Calculated properties

With r2SCAN, we obtain for one excess Ga atom in titanium disilicide [No. 63] (having replaced one Si by kick-out, that Si pushed off its site) a magnetic moment on the Ga atom of 0 μB, a defect relaxation volume of 22.6 Å3, a shortest gallium-silicon distance of 2.33 angstrom and a shortest gallium-titanium distance of 2.54 angstrom.
Calculations on interstitial Ga (Ga_i) diffusion in ruthenium monosilicide [No. 221] with r2SCAN yield a Ga magnetic moment at the saddle point of 0 μB, a defect relaxation volume in the saddle-point configuration of 27.6 Å3, a minimum Ga-Si distance at the transition state of 2.13 angstrom and a minimum Ga-Ru distance at the transition state of 2.31 angstrom.